Simulation summary

[r2SCAN on HSE06 geometries] monoclinic hafnium oxide, Ba_Hf–V_O center, charge +1, spin 1/2, on the O site with 3 Hf at a mean 2.08 Å, about C1 symmetry, nucleus: Hf with 7 O at 2.02 to 2.32 Å, 4.81 Å from the atom with the most spin (remark: this charge is never the stable one; the isotropic part lacks core polarization): isotropic ¹⁷⁷Hf hyperfine coupling a = -0.61 MHz, axial ¹⁷⁷Hf hyperfine coupling b (A∥ = a + 2b) = 0.04 MHz
[PBEsol on HSE06 geometries] HfZrO4 (space group Pc), W on Hf's site next to interstitial O, polar orthorhombic phase, Hf and Zr in alternate (001) planes, charge -2, spin 1, about C1 symmetry, nucleus: Hf with 7 O at 2.05 to 2.24 Å, 3.5 Å from the atom with the most spin (remark: hardly checked against measurements for such a metal; the isotropic part lacks core polarization): isotropic ¹⁷⁷Hf hyperfine coupling a = 13.6 MHz, axial ¹⁷⁷Hf hyperfine coupling b (A∥ = a + 2b) = 0.47 MHz